Computed values

in-plane diffusion of P in the Σ3 (111)/[1-10] symmetric tilt GB of BCC Mo / GGA-PBEsol (remark: the same calculation in r2SCAN missed its lab check) / Em of the P interstitial/interstitialcy along [1-10]: 2.24 eV / Em of the P interstitial/interstitialcy along [11-2]: 2.24 eV
interfacial diffusion of P at the Ir(111)/α-quartz SiO2(0001) coincidence interface with O termination, commensurate 13:4 interface supercell, rotated 13.9°, SiO2 strained -0.4%/-0.4% / r²SCAN (remark: this method missed its lab check; an idealized interface; metastable, as the host can rebuild around the defect) / Em of the P interstitial/interstitialcy along [-101]: 1.63 eV / Em of the P interstitial/interstitialcy along [1-21]: 1.63 eV